Formula  Symmetry  Case  Functional  Result
SnGeSe4  C2/m  -  PBE+D3(BJ)  length of lattice vector a 13.47 Å; lattice parameter b 3.735 Å; c-axis lattice parameter 6.466 Å; crystal density 5.866 g/cm³; average distance from each atom to its closest neighbor 2.612 Å; β (conventional cell) 118.1 deg
CaZn$_2$Sb$_2$  P$\bar{3}$m1  $\mathrm{Ga_{Zn}}$, substituted fraction x = 1/12  GGA-PBE  length of lattice vector a 4.522 Å; c-axis lattice parameter 7.438 Å; average nearest-neighbor distance at the 4-coordinate dopant site 2.780 Å; volume change per atom 0.675 %
GeSi$_2$N$_4$  I4$_1$/amd  $\mathrm{S_{N}}$, substituted fraction x = 1/16  r²SCAN  length of lattice vector a 5.671 Å; c-axis lattice parameter 8.036 Å; average nearest-neighbor distance at the 4-coordinate dopant site 2.218 Å; volume change per atom 5.299 %
In3Al2PAs4  Cm  Sn substituting for As (site 1 of 4), 1 in 12  r²SCAN  length of lattice vector a 7.260 Å; lattice parameter b 4.192 Å; c-axis lattice parameter 17.32 Å; average nearest-neighbor distance at the 4-coordinate dopant site 2.643 Å; volume change per atom 1.874 %